Simulation summary

| crystal | space group | theory | remark | energy relative to the P4/nmm structure [meV/atom] |
|---|---|---|---|---|
| TiAg2 | Cmcm, orthorhombic | EAM (force field) | not the ground state | 20.48 |